We ran PET-OMAD-S (machine-learned potential) on Ta₆Mo (R-3, rhombohedral) and found that its volume is 17.3 Å³ per atom.
We ran MACE-MPA-0 (machine-learned potential) on V₂Pd (Fmmm, orthorhombic) and found that its volume is 14.1 Å³ per atom.